OH-covered a-SiO2 with 4.1 OH sites per nm², reaction O-H* + O-Ga(OH)2* → (O)2Ga(OH)* + H2O (condensation; following O-H* + GaMe3 → O-GaMe2* + CH4 and then O-GaMe2* + H2O → O-GaMe(OH)* + CH4 and then O-GaMe(OH)* + H2O → O-Ga(OH)2* + CH4; the grafted Ga is bonded to one O and one OH of the surface), calculated in a cell of 1.45 square nanometers / rev-vdW-DF2//r2SCAN+rVV10 (remark: not checked against measurements; one patch of a glass that a learned potential made) / activation barrier: 0.41 eV / reverse barrier (from the adsorbed products): 0.71 eV / overall barrier (largest rise from any state to a later one, desorption included): 1.01 eV
amorphous In-Ga-Zn oxide (In:Ga:Zn = 2:1:1), In atom (bonded to 6 O; to 5 O without the defect; 3.57 Å from the defect) at an O vacancy with one H 2.6 Å away (charge -1; as H on metal; the missing O was bonded to 2 In and 2 Zn; the metals nearest to the vacant site are Zn at 1.6 Å, In at 1.9 Å, In at 2.1 Å, Zn at 2.5 Å and Zn at 3.5 Å) / DFT-r2SCAN (remark: not checked against measurements; a learned potential made the glass; metals trap two of the electrons, and in HSE06 such forms are almost never as stable as charge +1; without the cell's charged background, about 0.2 eV higher per unit of positive charge; with the core hole its sign may differ) / initial-state In 1s binding-energy shift (relative to its element's mean in the defect-free film): -0.05 eV / initial-state In 1s binding-energy shift (relative to the same atom without the defect): -0.48 eV
F diffusion along the Σ3 (112)[1-10] symmetric tilt grain boundary in bcc Mo / DFT-r2SCAN (remark: this method missed its lab check) / energy of the substitutional F above the most stable state of F there: 0.22 eV / energy of the interstitial F above the most stable state of F there: 0.00 eV
AlN(10-10), with one NH2 on each top Al and one H on each top N, reaction N-H* + N-Al(NH2)2* → (N)2Al(NH2)* + NH3 (condensation; following N-H* + AlMe3 → N-AlMe2* + CH4 and then N-AlMe2* + NH3 → N-AlMe(NH2)* + CH4 and then N-AlMe(NH2)* + NH3 → N-Al(NH2)2* + CH4; the grafted Al is bonded to one N and one NH2 of the surface), 0.93 nm² cell / r2SCAN+rVV10 (remark: may be largely strain) / highest occupied level of the slab (after the step, with any gaseous product gone, relative to vacuum): -5.02 eV / lowest unoccupied level of the slab (after the step, with any gaseous product gone, relative to vacuum): -1.74 eV / change in the cell's outward dipole (after the step, with any gaseous product gone, from the surface before the step): 0.01 e Å
C on a lattice site of the Σ5 (210) symmetric tilt boundary with [001] tilt axis in diamond-cubic Si, substituting for Si on the boundary plane, charge 0, one solute atom per 0.99 nm² / DFT-r2SCAN (remark: not checked against measurements) / segregation energy from a substitutional site in bulk Si (negative if bound): 0.06 eV
the gas-phase addition W((CH3)3CN)2(N(CH3)2)2 + CH3OH → W((CH3)3CNH)((CH3)3CN)(N(CH3)2)2(CH3O) / ωB97X-D3(BJ) / reaction entropy at 298 K and 1 bar: -209.3 J/(mol K) / zero-point contribution to the reaction enthalpy: 15.3 kJ/mol
the reaction CH3C(C)CH* → CH3CC* + CH* on Al/Ru-terminated RuAl(110) / rev-vdW-DF2 (remark: not checked against measurements) / reaction energy (each species adsorbed separately): -0.34 eV
reactant complex of the gas-phase ligand exchange PtH(MeCp)(CH3)2 + AlH3 → PtH2(MeCp)(CH3) + AlH2(CH3), spin singlet / PBE0-D3(BJ)//ωB97X-D3(BJ) (remark: not checked against measurements) / enthalpy at 298 K relative to the separated reactants: -65.5 kJ/mol